DFT results

We ran HSE06 on r2SCAN geometries on an O atom (bonded to 1 In, 1 Ga and 2 Zn; 2.92 Å from the defect) at interstitial H (charge -1; as a hydroxyl; nearest metals Zn at 2.4 Å, Zn at 2.4 Å, Zn at 2.5 Å, In at 2.7 Å and Ga at 2.8 Å) in amorphous InGaZnO4 (a-InGaZnO4) (remark: such values missed their lab check; a learned potential made the glass; metals trap two of the electrons, and in HSE06 such forms are almost never as stable as charge +1; includes a lasting rearrangement of the glass) and found that its ¹⁷O quadrupolar coupling constant C_Q is 4.06 MHz. When an O atom (bonded to 1 In, 1 Ga and 2 Zn; 2.90 Å from the defect) at an O vacancy holding one H (charge -1; as H on metal; the missing O was bonded to 1 Ga and 2 Zn; nearest metals Ga at 1.8 Å, Zn at 2.0 Å, Zn at 2.6 Å, Zn at 3.2 Å and Zn at 3.7 Å) in amorphous indium gallium zinc oxide with an atomic ratio of In:Ga:Zn = 1:1:2 is calculated with LAK on r2SCAN geometries (remark: such values missed their lab check; a learned potential made the glass; it may ionize in a larger cell; metals trap two of the electrons, and in HSE06 such forms are almost never as stable as charge +1; includes a lasting rearrangement of the glass), the ¹⁷O quadrupolar coupling constant C_Q is 2.24 MHz. When an O atom (bonded to 2 In and 2 Zn; 2.85 Å from the defect) at interstitial H (charge -1; as H on metal; nearest metals Zn at 1.7 Å, In at 1.9 Å, In at 2.8 Å, Zn at 3.0 Å and Zn at 3.2 Å) in amorphous In-Ga-Zn oxide (In:Ga:Zn = 3:1:2) is calculated with HSE06 on r2SCAN geometries (remark: such values missed their lab check; a learned potential made the glass; usually not the lowest form at this charge; includes a lasting rearrangement of the glass), the ¹⁷O quadrupolar coupling constant C_Q is 4.61 MHz. We ran r2SCAN with semicore states on an O atom (bonded to 3 In at 2.04 to 2.11 Å) in amorphous indium gallium zinc oxide with an atomic ratio of In:Ga:Zn = 2:1:1 (pristine, quenched model 6) (remark: such values missed their lab check; a learned potential made the glass) and found that its ¹⁷O quadrupolar coupling constant C_Q is 5.04 MHz. We ran LAK on r2SCAN geometries on an O atom (bonded to 1 Ga and 2 Zn; 3.06 Å from the defect) at an O vacancy (charge 0; the missing O was bonded to 1 Ga and 2 Zn; nearest metals Ga at 1.6 Å, Zn at 1.7 Å, Zn at 2.4 Å, Zn at 2.8 Å and Zn at 2.8 Å) in a-Ga-Zn-O (cation ratio Ga:Zn = 1:5) (remark: such values missed their lab check; a learned potential made the glass; the sign means little, as η is near 1) and found that its ¹⁷O quadrupolar coupling constant C_Q is -3.10 MHz. When an O atom (bonded to 1 In, 1 Ga and 1 Zn at 1.83 to 2.13 Å) (the higher in coupling of 2 such) in amorphous indium gallium zinc oxide with an atomic ratio of In:Ga:Zn = 2:2:1 (pristine, quenched model 1) is calculated with r2SCAN with semicore states (remark: such values missed their lab check; a learned potential made the glass), the ¹⁷O quadrupolar coupling constant C_Q is 5.37 MHz. When an O atom (bonded to 1 In and 2 Ga at 1.80 to 2.24 Å) in a-In-Ga-O (cation ratio In:Ga = 1:1) (pristine, quenched model 3) is calculated with HSE06 on r2SCAN geometries (remark: such values missed their lab check; a learned potential made the glass; the sign means little, as η is near 1), the ¹⁷O quadrupolar coupling constant C_Q is 4.61 MHz. We ran r2SCAN on an O atom (bonded to 1 Ga and 3 Zn; 2.80 Å from the defect) at an O vacancy holding one H (charge -1; as H on metal; the missing O was bonded to 2 Ga and 1 Zn; nearest metals Zn at 1.6 Å, Ga at 1.8 Å, Zn at 3.0 Å, Ga at 3.2 Å and Zn at 3.3 Å) in a-Ga-Zn-O (cation ratio Ga:Zn = 1:2) (remark: such values missed their lab check; a learned potential made the glass; metals trap two of the electrons, and in HSE06 such forms are almost never as stable as charge +1) and found that its ¹⁷O quadrupolar coupling constant C_Q is -2.02 MHz and its quadrupolar asymmetry parameter η_Q is 0.65. We ran HSE06 on r2SCAN geometries on an O atom (bonded to 4 In; to 3 In without the defect; 3.36 Å from the defect) at interstitial H (charge -1; as a hydroxyl; nearest metals In at 2.5 Å, Zn at 2.6 Å, In at 2.7 Å, In at 2.9 Å and In at 2.9 Å) in a-In-Zn-O (cation ratio In:Zn = 2:1) (remark: such values missed their lab check; a learned potential made the glass; it may ionize in a larger cell; metals trap two of the electrons, and in HSE06 such forms are almost never as stable as charge +1; includes a lasting rearrangement of the glass) and found that its ¹⁷O quadrupolar coupling constant C_Q is -3.21 MHz. We ran r2SCAN on an O atom (bonded to 4 In at 2.07 to 2.19 Å) in amorphous indium gallium zinc oxide with an atomic ratio of In:Ga:Zn = 10:1:1 (pristine, quenched model 1) (remark: such values missed their lab check; a learned potential made the glass) and found that its ¹⁷O quadrupolar coupling constant C_Q is -1.93 MHz and its quadrupolar asymmetry parameter η_Q is 0.49. When an O atom (bonded to 3 Ga; 3.69 Å from the defect) at interstitial H (charge -1; as H on metal; nearest metals Ga at 1.7 Å, Ga at 1.8 Å, Ga at 2.6 Å, Ga at 3.2 Å and Ga at 3.4 Å) in amorphous Ga2O3 (a-Ga2O3) is calculated with HSE06 on r2SCAN geometries (remark: such values missed their lab check; a learned potential made the glass; usually not the lowest form at this charge), the ¹⁷O quadrupolar coupling constant C_Q is 5.18 MHz. We ran HSE06 on r2SCAN geometries on an O atom (bonded to 2 In and 2 Zn at 2.08 to 2.18 Å) in amorphous indium gallium zinc oxide with an atomic ratio of In:Ga:Zn = 1:1:4 (pristine, quenched model 2) (remark: such values missed their lab check; a learned potential made the glass; the sign means little, as η is near 1) and found that its ¹⁷O quadrupolar coupling constant C_Q is -2.30 MHz. When an O atom (bonded to 1 In, 2 Ga and 1 Zn; 2.75 Å from the defect) at an O vacancy holding two H (charge +2; as one H on metal and a hydroxyl; the missing O was bonded to 1 In, 1 Ga and 2 Zn; nearest metals Ga at 1.7 Å, Zn at 2.1 Å, Zn at 2.3 Å, In at 2.8 Å and Ga at 3.5 Å) in amorphous In-Ga-Zn oxide (In:Ga:Zn = 1:3:2) is calculated with r2SCAN (remark: such values missed their lab check; a learned potential made the glass), the ¹⁷O quadrupolar coupling constant C_Q is 2.95 MHz and the quadrupolar asymmetry parameter η_Q is 0.42. We ran HSE06 on r2SCAN geometries on an O atom (bonded to 1 In and 3 Zn; 3.09 Å from the defect) at an O vacancy holding one H (charge -1; as H on metal; the missing O was bonded to 1 In, 1 Ga and 2 Zn; nearest metals Zn at 2.0 Å, In at 2.1 Å, Zn at 2.3 Å, Ga at 2.4 Å and Zn at 2.9 Å) in amorphous indium gallium zinc oxide with an atomic ratio of In:Ga:Zn = 5:1:6 (remark: such values missed their lab check; a learned potential made the glass; it may ionize in a larger cell; metals trap two of the electrons, and in HSE06 such forms are almost never as stable as charge +1) and found that its ¹⁷O quadrupolar coupling constant C_Q is 3.08 MHz. We ran HSE06 on r2SCAN geometries on an O atom (bonded to 3 Ga; 3.90 Å from the defect) at an O vacancy holding two H (charge +2; as one H on metal and a hydroxyl; the missing O was bonded to 3 Ga; nearest metals Ga at 1.8 Å, Ga at 1.9 Å, Ga at 2.2 Å, Ga at 3.4 Å and Ga at 3.7 Å) in a-Ga-Zn-O (cation ratio Ga:Zn = 5:1) (remark: such values missed their lab check; a learned potential made the glass) and found that its ¹⁷O quadrupolar coupling constant C_Q is 4.70 MHz. When an O atom (bonded to 2 In and 2 Zn; 3.61 Å from the defect) at interstitial H (charge -1; as H on metal; nearest metals Zn at 1.6 Å, In at 2.1 Å, In at 2.9 Å, In at 3.0 Å and In at 3.1 Å) in amorphous indium gallium zinc oxide with an atomic ratio of In:Ga:Zn = 4:2:3 is calculated with HSE06 on r2SCAN geometries (remark: such values missed their lab check; a learned potential made the glass; usually not the lowest form at this charge), the ¹⁷O quadrupolar coupling constant C_Q is 3.08 MHz.